Calculated properties

At the r2SCAN on r2SCAN+rVV10 geometries level, a surface Ru atom (bonded to 9 Ru, and to Hf of the adsorbate; 0.1 Å below the adsorbate-free surface's top heavy atom) beside intact adsorbed Hf(OMe)4 on clean Ru(0001) surface (coverage 0.99 per nm²) shows a ground-state q_Bader(Ru) of -0.40 e and a QTAIM charge of Ru in the presence of the core hole, including the hole's charge of -0.65 e.
At the r2SCAN+rVV10 level, MoO2Cl2 adsorbed on a full inhibitor layer of ethanol (bound by EtOH + OH* → C2H5O* + H2O; 5.4 per nm²) on amorphous Al2O3 with 7.2 OH per nm² (1.11 nm² cell) (remark: not checked against measurements; one patch of a glass that a learned potential made; the slab has a lower form) shows a molecular adsorption energy (negative if bound) of -0.90 eV.
At the rev-vdW-DF2 level, EtCp adsorbed on Co(0001) shows a closest C(ads)–Co(surf) contact of 2.01 Å and a longest carbon-carbon bond length in the adsorbate of 1.54 Å.
According to rev-vdW-DF2//r2SCAN+rVV10, adsorbed C₂H₄ on amorphous SiO₂ at an OH coverage of 4.1 groups per nm² (coverage 0.69 per nm², intact) (remark: the same calculation in r2SCAN+rVV10 missed its lab check; one small patch, and a learned potential made the glass; the surface is metastable, as it has a lower form; at best metastable, as a reacted form is lower in r2SCAN+rVV10) has an adsorption energy (negative if bound) of -0.38 eV.
According to DLPNO-CCSD(T)/CBS//B3LYP-D4 plus ωB97M-V/SMD solvation, Si–Si bond oxidation in Si(OH)₂F-SiH₃ (Si cluster model) by aqueous HO₂⁻ (3 further explicit waters, etchant at 1 mol/L, multistep oxidation) (remark: this method missed its lab check) has an activation free energy at 25 °C (largest rise from the reactants or any earlier minimum) of 29.5 kJ mol⁻¹ and a log10 k (Eyring, per bond, k in s⁻¹, 25 °C, 1 M etchant) of 7.6.
According to HSE06 ΔSCF, an O atom (bonded to 2 Si at 1.61 to 1.65 Å with an angle of 135°; 3.3 Å from the defect's centre; 0.5 Å into the amorphous SiO2 from the interface) at a Si dangling bond (backed by three Si, a centre of the Pb family) (charge 0; spin moment 1 μB; 1.0 Å into the Si from the interface) in a stack of SiO₂-on-silicon system with (110) substrate orientation (remark: atoms' shifts narrowly missed their lab check; one small model of the interface; the mean of any spin-split line) has an O 1s core-level shift with respect to the mean binding energy in the interior of a-SiO₂ without the defect of -1.00 eV.
According to LAK on r2SCAN geometries, an O atom (of a hydroxyl; neighbours In at 2.09 Å (which has 5 O), In at 2.14 Å (6 O), In at 2.52 Å (7 O); H at 0.996 Å; 1.0 Å from the defect) at interstitial H (charge +1; as a hydroxyl; nearest metals Zn at 2.5 Å, In at 2.6 Å, In at 2.6 Å, In at 2.7 Å and Ga at 2.9 Å) in amorphous InGaZnO4 of low density (5.53 g/cm³) (remark: such values missed their lab check; a learned potential made the glass) has a ¹⁷O quadrupolar coupling constant C_Q of -4.33 MHz and a quadrupolar asymmetry of 0.75.
At the harmonic transition-state theory on RPBE//rev-vdW-DF2 level, ZnF₂* → ZnF* + F* on Rh(111) shows a lg(k_fwd/s⁻¹) at 200 °C of 10.8, a lg(k_fwd/s⁻¹) at 300 °C of 11.2, a lg(k_fwd/s⁻¹) at 400 °C of 11.4, a base-10 logarithm of the per-site reverse rate constant in s⁻¹ at 300 °C and unit coverages of 11.3 and a log10 of the reactive uptake coefficient per gas-surface collision at T = 300 °C of 0.0.
According to r2SCAN, P63mc 4H-SiC with 2.08% Sb occupancy of the Si sublattice (1.0×10²¹ cm⁻³) (periodic array of neutral dopants, site beside 4 C (hexagonal), at the undoped r2SCAN lattice, site symmetry 3m, no spin-orbit coupling) (remark: the same calculation in HSE06 missed its lab check; another form is close in energy, and other methods may prefer it) has an optical effective mass for E ∥ c (pure host, rigid bands, equal electron count) of 0.613 m₀ and an in-plane (⊥ c) electron optical mass for the rigid-band host at equal carrier concentration of 0.374 m₀.
At the ωB97M-V//ωB97X-D3(BJ) level, gaseous AlH3(PH3) (name: trihydrido(phosphine)aluminium) shows a H 1s character of the orbital vacated on vertical ionization of 70 %, an Al 3p character of the orbital vacated on vertical ionization of 26 %, a contribution from outside the free atoms' occupied shells to the orbital emptied by vertical ionisation of 4 % and an RMS radius of the vertically ionized orbital of 1.7 Å.
According to RPBE ΔSCF on r2SCAN+rVV10 geometries, an S atom (in C4H4S; bonded to C, and to 2 Mo of the surface) of reacted thiophene (rearranged) on bare Mo(110) (coverage 0.89 per nm²) (remark: not checked against measurements; other products may be lower) has a core-level S 2p3/2 binding-energy shift (relative to S bonded to 2 C in gaseous thiophene, after adding the adsorbate-free surface's work function) of -2.93 eV.
At the ωB97M-V without VV10//ωB97X-D3(BJ) level, gaseous TeCl3 (name: tellurium trichloride) (remark: not checked against measurements) shows a mean electronic polarisability at zero frequency of 13.6 Å3.